DFT results

| Compound | Case | Theory | Remark | Free-surface segregation energy from a substitutional site in bulk Ag (negative if bound) (solute left where the cleavage finds it) [eV] |
|---|---|---|---|---|
| S at the Σ5 (310)[001] symmetric tilt grain boundary in fcc Ag | one solute atom per 1.07 nm² | r2SCAN | not checked against measurements | -1.41 |